{"compound": "cubic MgScCu4", "space_group": "F-43m, No. 216", "system": "uniaxially strained by +2% along [111]", "method": "GGA-PBEsol", "lowest zone-center optical phonon frequency (negative if imaginary) [cm^-1]": 114.4}
{"compound": "tetragonal Ca3LaFe4C4", "space_group": "I4mm, No. 107", "system": "(100) plane strained biaxially by -0.5%", "method": "r²SCAN", "c-axis length [Å]": 16.30, "volumetric mass density [g/cm3]": 4.545, "average nearest-neighbour interatomic distance [Å]": 2.232, "shortest La nearest-neighbour distance [Å]": 2.844, "maximum first-shell La–neighbour separation r_max [Å]": 3.449, "lattice strain perpendicular to the (100) planes [%]": 0.058}